Computed values

According to r2SCAN+rVV10, Sr-Ge co-doped wurtzite GaN with 8.33% Sr and 8.33% Ge on the cation sites (σ = 0, single SQS configuration, Ga40Sr4Ge4N48) (remark: not checked against measurements) has a longitudinal sound speed along c at open circuit of 7.46 km/s.

At the r2SCAN+rVV10 level, a free-standing (101) film of 8 cation layers cut from polar orthorhombic (Pca21) Hf0.5Zr0.5O2 (polar axis c, Hf and Zr in alternate planes, with 3 × (O replaced by NH) on each face per 37 Å² cell) (remark: not checked against measurements; includes the effect of the field from its faces' net charge; it may have no barrier to the lower form; only metastable) shows an excess stress per face along the cell's 5.04 Å edge (positive if tensile) of -4.37 N/m, an excess stress per face perpendicular to the cell's 5.04 Å edge (positive if tensile) of 2.00 N/m and a magnitude of the shear excess stress per face along the cell's 5.04 Å edge of 1.89 N/m.

At the CCSD(T)//ωB97X-D3(BJ) level, the ionizing electron collision that splits a free WO molecule to give O + W⁺ + 2e (remark: not checked against measurements; a large triples correction; includes a large, rough spin-orbit shift; a ground state's spin is unsure) shows a thermochemical threshold energy at 0 K of 15.04 eV.

According to rev-vdW-DF2, the band of the torsion of SiH bonded to Ge (mixed with the bend of H bonded to two Si; one mode per cell) at the reacting site after the step SiH3* → SiH* + H2(g) (at two bonded surface atoms (Ge-SiH3 and Ge-H)) on otherwise H-covered Si(110) (1.3 nm² cell) (remark: not checked against measurements; the product may have lower forms) has an infrared intensity (per cell, field normal to the surface) of 2.3 km/mol.

According to transition-state theory on optB88-vdW//r2SCAN+rVV10, the reaction [C4H9S]* + Ru(dmbd)(CO)3 → [C4H9S]Ru(dmbd)(CO)2* + CO (Ru(dmbd)(CO)3 = tricarbonyl(2,3-dimethylbutadiene)ruthenium) at a full inhibitor layer of butanethiol (bound by BuSH → C4H9S* + ½ H2; 5.7 per nm²) on pristine Ru(0001) (surface cell area 1.57 nm², p = 10 Pa) (remark: not checked against measurements; from a constrained structure, not a true saddle; the final products' energy is unknown; with estimated vibrations) has a log10 of the net rate per site in s⁻¹, ignoring competing reactions (150 °C) of -73.8, a log10 of the net rate per site in s⁻¹, ignoring competing reactions (250 °C) of -60.2 and a log10 of the net rate per site in s⁻¹, ignoring competing reactions (350 °C) of -51.0.

According to RPBE//rev-vdW-DF2, the reaction cyclo[C(CH2CH3)CH2CH2CHCH]* → EtCpH* + H* on Al/Ni-terminated NiAl(110) (EtCpH: 1-ethylcyclopentadiene) has an activation barrier from the adsorbed reactant of 0.57 eV.

At the RPBE//rev-vdW-DF2 level, SiF/W(110) (slab area 1.14 × 10⁻¹⁴ cm² per cell) (remark: the program warned about an electronic state) shows a mean formation energy per adsorbate (13.2 per nm², against HF(g), SiH4(g) and H2(g)) of -1.56 eV.

According to HSE06 on r2SCAN geometries, Si self-interstitial at the Si-core basal 30° Shockley partial in silicon carbide in No. 186 (4H polytype, Burgers vector 1/3⟨1-100⟩, line along ⟨11-20⟩, glide plane (0001), core structure: glide set, with its core atoms paired along the line, one defect per 12.3 Å of line) (remark: the same calculation in r2SCAN missed its lab check in Si) has a binding energy to the dislocation (positive if they attract, Fermi level 0.72 eV above the valence band) of 1.75 eV and a binding energy to the dislocation (positive if they attract, Fermi level 2.96 eV above the valence band) of 3.14 eV.

According to transition-state theory on optB88-vdW//r2SCAN+rVV10, the reaction [C4H4N]* + Hf(NMe2)4 → NMe2* + [C4H4N]Hf(NMe2)3* (Hf(NMe2)4 = tetrakis(dimethylamido)hafnium) at a full inhibitor layer of pyrrole (bound by pyrrole → C4H4N* + ½ H2; 4.0 per nm²), less one molecule per cell, on bare Cu(111) (1.48 nm² cell, gas at 10 Pa) (remark: not checked against measurements; with estimated vibrations) has a log10 of the rate constant of the reaction from the adsorbed state in s⁻¹ (250 °C) of 9.3.

At the DFT-r2SCAN level, an O atom (of a hydroxyl; neighbours In at 2.16 Å (which has 5 O), In at 2.24 Å (6 O), In at 2.30 Å (6 O); H at 1.020 Å; 1.02 Å from the defect) at interstitial H (charge +1; as a hydroxyl; nearest metals In at 2.3 Å, In at 2.6 Å, In at 2.7 Å, In at 2.7 Å and Ga at 3.0 Å) in amorphous In-Ga-Zn-O (In:Ga:Zn = 2:2:1) (remark: such values missed their lab check; a learned potential made the glass; includes a lasting rearrangement of the glass; the sign means little, as η is near 1) shows a quadrupole coupling C_Q of ¹⁷O of 2.76 MHz and a field-gradient asymmetry η of 0.76.

At the DD-PBE0 on HSE06 geometries level, an O vacancy in baddeleyite (zirconium oxide) (charge +1, spin 1/2, on the O site with 3 Zr at a mean 2.09 Å, about C1 symmetry, nucleus: Zr with 6 O at 2.05 to 2.17 Å, 4.15 Å from the atom with the most spin) (remark: not checked against measurements) shows a quadrupole coupling eQVzz/h of ⁹¹Zr of -63.1 MHz.

According to DFT-r2SCAN, Li-Zr co-doped wurtzite GaN with 2.08% Li and 4.17% Zr on the cation sites (σ = 0, single SQS configuration, Ga45Zr2LiN48) (remark: not checked against measurements) has a static permittivity perpendicular to c (at fixed strain) of 10.00 and a static permittivity along c (at fixed strain) of 11.35.

At the ωB97M-V/SMD//B3LYP-D4 with no outer waters level, [Ga(H2O)6]³⁺(aq) + NCS⁻(aq) ⇌ [Ga(NCS)(H2O)5]²⁺(aq) + H2O (ligand, in any protonation state: thiocyanate) (remark: this method missed its lab check; the method's mean absolute error on like measurements is 8.1 log units) shows a log10 of the binding constant at 25 °C of 9.0 and a standard Gibbs energy of reaction at 25 °C of -51.3 kJ/mol.

According to r2SCAN + Boltzmann transport with a constant mean free path, the calcium iridium silicide Ca3Ir4Si4 in No. 217 (r2SCAN lattice parameters and atomic positions) (remark: this method missed its lab check; the bands' parts of the mean Hall coefficient nearly cancel, so unequal scattering could change even its sign) has an ordinary weak-field Hall coefficient at 295 K (negative if electron-like) of -1.27 ×10⁻¹⁰ m³/C.

According to DD-PBE0 on HSE06 geometries, substitutional B on the Ge site in alpha-quartz germanium oxide (charge +1, spin 1, about C1 symmetry, nucleus: O with 1 B at 1.56 Å and 1 Ge at 1.90 Å, with the most spin) (remark: a lower, rearranged state exists) has an isotropic ¹⁷O hyperfine coupling a of -32.0 MHz, an axial ¹⁷O hyperfine coupling b (A∥ = a + 2b) of -67.2 MHz and a net spin on the atom (in its Voronoi cell) of 0.911 electrons.

According to DFT-r2SCAN, B impurity at the Σ9 (221)[1-10] symmetric tilt grain boundary in face-centered cubic Rh (solute coverage of one atom per 0.87 nm²) (remark: this method missed its lab check) has a segregation energy from an interstitial site in bulk Rh (negative if bound) (most stable site) of -1.08 eV.

At the RPBE on rescaled r2SCAN geometries level, a free-standing 1.51 nm diameter [100] nanowire of Al in Fm-3m (45 atoms per repeat) (remark: not checked against measurements) shows an excess energy over the bulk crystal (0 K) of 0.255 eV/atom and an excess energy per nominal surface area (0 K) of 0.94 J/m².

According to optB88-vdW//rev-vdW-DF2, the surface reaction Al(CH3CH(CH2)CH3)2(Me-amd)(ads) → Al(CH3CH(CH2)CH3)2(ads) + Me-amd(ads) on IrAl(110) with Al/Ir termination (Me-amd: N,N'-dimethylacetamidinate) (remark: the same calculation in rev-vdW-DF2 missed its lab check; the saddle has no imaginary mode on a rigid slab) has an activation barrier from the adsorbed reactant of 0.14 eV and an energy of the transition state relative to the gas-phase reactant of -2.25 eV.

At the optB88-vdW//r2SCAN+rVV10 level, the reaction O-H* + HfCp(NMe2)3 → O-Hf(C5H5)(NMe2)2* + HNMe2 (HfCp(NMe2)3 = (cyclopentadienyl)tris(dimethylamido)hafnium) at a full inhibitor layer of butyltrihydroxysilane (bound by Si(nBu)(OH)3 + H* → SiC4H11O2* + H2O; 2.8 per nm²) on a-SiO2 with a surface OH coverage of 4.1 per nm² (1.45 nm² of surface per supercell) (remark: not checked against measurements; one patch of a glass that a learned potential made; the slab has a lower form) shows a reaction energy (from the separated reactants to the adsorbed products) of -0.19 eV.

According to r2SCAN+rVV10, the etch step (*GeF)(*Si)2SiF + HF(g) → (*Si)2SiF2 + *GeHF (HF breaking the Si-Ge dimer bond) on Si0.5Ge0.5(100)-(2×1), with one F on each dimer atom (at the Si that starts bonded to F at 1.60, Si at 2.35, Si at 2.36 and Ge at 2.47 Å, whose 2.47 Å bond breaks, 1.22 nm² cell) (remark: one random arrangement of the alloy) has a Si-F distance at the transition state (a bond that the reaction forms) of 1.91 Å, a Ge-H distance at the transition state (a bond that the reaction forms) of 2.16 Å, a F-H distance at the transition state (a bond that the reaction breaks) of 1.00 Å, a Si-Ge distance at the transition state (a bond that the reaction breaks) of 3.06 Å and a lower bound on the transition state's imaginary frequency of 319 cm-1.

At the r2SCAN-D4//PBE0-D3(BJ) level, the gas-phase reaction CH3C(O)CHO → OCHCO + CH3 (remark: not checked against measurements) shows a reaction enthalpy at 298 K of 301.4 kJ/mol.

According to r2SCAN+rVV10, wurtzite AlN doped with 16.7% La on the cation sites (uniform switching path through layered-hexagonal, (0001) film, ε_biax = 0%, one quasirandom Al40La8N48 cell) (remark: not checked against measurements) has a switching barrier of 436.2 meV per formula unit, an energy of the reversed state relative to the start, with the dopants left in place of 11.2 meV per formula unit and a spontaneous polarization (half the charge switched along c) of 122.3 μC/cm².

According to HSE06-D3(BJ)//r2SCAN+rVV10, the reaction O-H* + O-BCl2* → (O)2BCl* + HCl (later ligand exchange; following O-H* + BCl3 → O-BCl2* + HCl; the grafted B is bonded to one O and one OH of the surface) on OH-terminated amorphous InGaZnO4 (6.9 OH/nm²) (slab model with a 1.16 nm² lateral cell) (remark: not checked against measurements; one patch of a glass that a learned potential made; the initial surface has a lower form) has a reaction energy (to the separated products) of 0.57 eV and a reaction energy (to the adsorbed products, before desorption) of 0.08 eV.

At the LC-ωPBE-D3(BJ)/SMD//B3LYP-D4 level, the aqueous cleavage of the Si-N bond of Si(OH)3-NHBH2 (a cluster model of SiBN) by HF (3 further explicit waters, etchant at 1 mol/L, associative path) (remark: this method missed its lab check; ωB97M-V's Si-N barriers are far below those from measured etch rates) shows a Gibbs energy barrier at 25 °C (largest rise from the reactants or any minimum reached first) of 73.1 kJ/mol and a log10 of the Eyring rate per bond in s⁻¹ (25 °C, 1 mol/L of etchant) of 0.0.